crystal	symmetry	case	functional	remark	result
scandium (Sc)	P6₃/mmc	cleavage along the (101̄1) plane, fracture between adjacent planes of atoms initially 2.10 Å apart	r2SCAN	a lower, probably false magnetic state was set aside	cleavage stress σ at an opening of 0.15 Å (unrelaxed) 4.30 GPa; cleavage stress σ at an opening of 0.3 Å (unrelaxed) 7.32 GPa; cleavage stress σ at an opening of 0.45 Å (unrelaxed) 9.30 GPa; cleavage stress σ at an opening of 0.6 Å (unrelaxed) 10.6 GPa; cleavage stress σ at an opening of 0.8 Å (unrelaxed) 11.4 GPa; cleavage stress σ at an opening of 0.94 Å (unrelaxed) 11.6 GPa
lithium fluoride (LiF)	Fm3̄m	cleavage along the (211) plane, lithium and fluorine in the top layer of each fracture surface, split between planes spaced 0.81 Å apart	r2SCAN	-	cleavage stress σ at an opening of 1.05 Å (unrelaxed) 19.2 GPa; cleavage stress σ at an opening of 1.4 Å (unrelaxed) 15.3 GPa; cleavage stress σ at an opening of 1.9 Å (unrelaxed) 10.4 GPa; cleavage stress σ at an opening of 2.6 Å (unrelaxed) 5.14 GPa; cleavage stress σ at an opening of 3.6 Å (unrelaxed) 1.98 GPa